Compound	System	Functional	Remark	Quadrupole coupling C_Q of ¹¹⁵In [MHz]
a-In–Ga–Zn–O with cation ratio In:Ga:Zn = 2:1:1	In atom (bonded to 6 O at 2.07 to 2.63 Å), defect-free, quenched sample 5	LAK on r²SCAN geometries	such values missed their lab check, which had only other elements; a learned potential made the glass	-226
InGaZnO₄ in a low-density amorphous state at 4.75 g/cm³	In atom (bonded to 4 O at 2.05 to 2.10 Å), defect-free, quenched sample 8	LAK on r²SCAN geometries	such values missed their lab check, which had only other elements; a learned potential made the glass; the sign means little, as η is near 1	129
a-In-Ga-O (cation ratio In:Ga = 1:1)	In atom (bonded to 6 O; 2.86 Å from the defect) at interstitial H (charge -1; as H on metal; nearest metals Ga at 1.7 Å, Ga at 2.2 Å, In at 2.3 Å, In at 2.9 Å and Ga at 3.1 Å)	LAK on r²SCAN geometries	such values missed their lab check, which had only other elements; a learned potential made the glass; usually not the lowest form at this charge; includes a lasting rearrangement of the glass	257
a-In–Ga–Zn–O with cation ratio In:Ga:Zn = 2:2:1	In atom (bonded to 6 O at 2.12 to 2.45 Å), defect-free, quenched sample 3	HSE06 on r²SCAN geometries	such values missed their lab check, which had only other elements; a learned potential made the glass	236